We ran HSE06 ΔSCF on r2SCAN+rVV10 geometries on a surface Ge atom (bonded to 2 Si and Ge, and to C of the adsorbate; 0.5 Å below the adsorbate-free surface's top heavy atom) beside intact adsorbed hexafluorobutadiene on (100)-oriented Si0.5Ge0.5 with a bare surface (tilted dimers, p(2×2) superstructure) (surface concentration Γ = 0.82 nm⁻²) (remark: its lab check passed, but had no case like this; one random arrangement of the alloy; a 3p hole stands in for the 3d one) and found that its core-level Ge 3d5/2 binding energy (from the vacuum level of the adsorbate-free surface, calibrated to one measured line) is 34.32 eV and its core-level Ge 3d5/2 binding-energy shift (relative to the substrate's own line) is 0.38 eV.